1. As dangling bond (backed by one Al, one Ga and one In) with added Cl near the interface of Al2O3 on As-terminated In0.5Ga0.5As(001), 0.8 Å deep in In0.5Ga0.5As, measured from interface 2, its As-terminated (001) bottom face adjoining Al2O3: HSE (remark: one site in one model; shallow levels aren't counted; a lower structure may be missing; the passivant doesn't stay bonded at the defect; includes a wider rearrangement of the stack; the defect moves or rebonds away from this site) stable charge state at the VBM of In0.5Ga0.5As -1 e, stable charge state at the CBM of In0.5Ga0.5As -2 e
2. gas-phase abstraction from SiHCl3 by CH3 to form SiCl3 and CH4: CCSD(T)//ωB97X-D3(BJ) enthalpy of reaction at 298 K -47.5 kJ/mol